formula	space group	experimental value	method	result
Hf$_{2}$Ni$_{2}$GaBi	I$\bar{4}$2d	-	HSE06 hybrid DFT	a 6.015 Å; c 11.99 Å; mass density 11.53 g/cm^3; mean distance to the closest neighbouring atom 2.543 Å; average distance from Hf to its 10 nearest neighbors 2.845 Å
ZnO	R3m	ZnO (zincite, P63mc): density 5.68 g/cm³ (from specific gravity)	HSE06 hybrid DFT	a 3.243 Å; c 23.59 Å; mass density 5.660 g/cm^3; mean distance to the closest neighbouring atom 1.978 Å; separation of the closest pair of atoms 1.977 Å